DFT results

r²SCAN+U predicts that CrSn(PO4)2 (P21/m) has a root-mean-square displacement of chromium atoms along a at 298 K of 0.097 Å, an RMS atomic displacement (Cr, b axis, 298 K) of 0.078 Å, a root mean square atomic displacement (Cr, ∥ c, 298 K) of 0.088 Å, a root-mean-square displacement of tin atoms along a at 298 K of 0.076 Å, an RMS atomic displacement (Sn, b axis, 298 K) of 0.070 Å and a root mean square atomic displacement (Sn, ∥ c, 298 K) of 0.076 Å.

r²SCAN+rVV10 and r²SCAN gives LiAsF₆·3H₂O (P6₃mc) a ν of the strongest IR band of 428 cm⁻¹, an intensity of the strongest infrared line of 1145 km/mol, a total IR intensity of 6084 km/mol and a highest polar LO phonon frequency of 3809 cm⁻¹.

r²SCAN gives AlH₆Na₃ (P2₁/c) a mean vibrational wavenumber of the Na sublattice of 155 cm⁻¹, a mean vibrational wavenumber of the Al sublattice of 282 cm⁻¹ and a mean vibrational wavenumber of the H sublattice of 964 cm⁻¹.

r²SCAN+rVV10 gives GeSe (R-3m) (remark: may be too low, without LO-TO splitting) an upper limit of the phonon spectrum of 258 cm⁻¹.